DFT results

TaWO4, (100) surface slab, about 8 Å thick ({001} on the underlying tetragonal axes), with Ru for the outermost Ta
functional: r2SCAN
largest local magnetic moment (spin contribution): 0.594 Bohr magnetons

trirutile Ta2VO6
functional: r2SCAN
remark: not the ground state
largest local magnetic moment (spin contribution): 2.444 Bohr magnetons

aluminium niobate (F-43m), phosphorus at the oxygen position, 1 in 16
functional: r2SCAN
remark: doubtful: differences from other cells or methods may come from unequal k-meshes, smearings or other settings
largest local magnetic moment (spin contribution): 0.473 Bohr magnetons

silver chromium thiophosphate (P2/c), two-dimensional structure, 1 layer
functional: HSE03
remark: not the ground state
largest local magnetic moment (spin contribution): 2.978 Bohr magnetons

Gd2BiO2 (I4/mmm), (100) surface, 3.9 Å film
functional: r2SCAN
largest local magnetic moment (spin contribution): 6.891 Bohr magnetons

potassium hexafluoroosmate(V) (R-3)
functional: optB86b-vdW
largest local magnetic moment (spin contribution): 2.178 Bohr magnetons

YFeF6 (110) surface (Fm-3m), 8.7 Å film
functional: HISS
largest local magnetic moment (spin contribution): 4.317 Bohr magnetons

CsCr5Se8 (C2/m)
functional: M06-2X
largest local magnetic moment (spin contribution): 3.356 Bohr magnetons

monoclinic tungstic oxide (P21/c), yttrium at the tungsten position (site 2 of 2), 1 in 8
functional: r2SCAN
largest local magnetic moment (spin contribution): 0.663 Bohr magnetons

La2ScTiO6 (010) surface (P21/c), 11.3 Å film
functional: r²SCAN+D3(BJ)-ATM
largest local magnetic moment (spin contribution): 0.659 Bohr magnetons

La2Ti2SiO9 (C2/m), vanadium at the titanium position (site 1 of 2), 1 in 4
functional: PBEsol+SOC
largest local magnetic moment (spin contribution): 0.848 Bohr magnetons
maximum magnitude of the site-projected orbital moment: 0.044 Bohr magnetons

copper sulphate, two-dimensional structure
functional: r2SCAN
largest local magnetic moment (spin contribution): 0.669 Bohr magnetons

Mn2CoAl (F-43m)
functional: vdW-DF
remark: doubtful: the moment doesn't fit the electron count, so bands are partly filled on this k-mesh
largest local magnetic moment (spin contribution): 3.243 Bohr magnetons

PuOCl (P4/nmm)
functional: r2SCAN
largest local magnetic moment (spin contribution): 4.979 Bohr magnetons

Li2MgCoF6 (R3)
functional: r2SCAN
largest local magnetic moment (spin contribution): 2.691 Bohr magnetons

MgVI4 (R-3m)
functional: LDA
largest local magnetic moment (spin contribution): 2.835 Bohr magnetons

FeC6N6H8O2 (C2/m)
functional: r²SCAN+rVV10
largest local magnetic moment (spin contribution): 3.681 Bohr magnetons

IrCo8 (001) surface (I4/mmm), 3.5 Å film
functional: HSEsol
largest local magnetic moment (spin contribution): 2.054 Bohr magnetons

VMo2TaS8 (P3m1)
functional: HSE03
largest local magnetic moment (spin contribution): 1.120 Bohr magnetons

Sr2CuCrO3S (P4/nmm), (100) surface, 5.8 Å film
functional: r2SCAN
largest local magnetic moment (spin contribution): 2.468 Bohr magnetons

Sc12Al4PO23 (P1)
functional: LDA
largest local magnetic moment (spin contribution): 0.569 Bohr magnetons

LaFBrI (R3m), Te substituting for I, 1 in 7
functional: r²SCAN+D3(BJ)
remark: doubtful
largest local magnetic moment (spin contribution): 0.631 Bohr magnetons

Rb4RhO4 (C2/m)
functional: r2SCAN
largest local magnetic moment (spin contribution): 1.632 Bohr magnetons
median energy of optical transitions: 5.880 eV

PaCl4 (I41/amd), (110) surface, 11.7 Å film
functional: HSE06
largest local magnetic moment (spin contribution): 0.912 Bohr magnetons

RbMnO2 (P-1)
functional: PBEsol+U
remark: not the ground state
largest local magnetic moment (spin contribution): 3.800 Bohr magnetons

Na2TlFeO4 (P2/m)
functional: MVS
largest local magnetic moment (spin contribution): 4.134 Bohr magnetons

Cs4RhO4 (010) surface (C2/m), 13.2 Å film
functional: r2SCAN
largest local magnetic moment (spin contribution): 1.448 Bohr magnetons

neodymium oxysulfide (P-3m1)
functional: PBEsol
largest local magnetic moment (spin contribution): 2.866 Bohr magnetons

S4O15I2 (P1), selenium at the iodine position (site 1 of 2), 25% Se
functional: r²SCAN+rVV10
remark: doubtful: differences from other cells or methods may come from unequal k-meshes, smearings or other settings
largest local magnetic moment (spin contribution): 0.263 Bohr magnetons

CdCo2F6 (10-10) surface (P-31m), 4.5 Å film
functional: r2SCAN
largest local magnetic moment (spin contribution): 2.551 Bohr magnetons

zircon-type scandium vanadate (I41/amd), rhenium at the scandium position, 1 in 6
functional: r2SCAN
remark: doubtful: differences from other cells or methods may come from unequal k-meshes, smearings or other settings
largest local magnetic moment (spin contribution): 1.348 Bohr magnetons

V6WO12 (R-3), (11-20) surface, 8.9 Å film
functional: r²SCAN+rVV10
largest local magnetic moment (spin contribution): 1.714 Bohr magnetons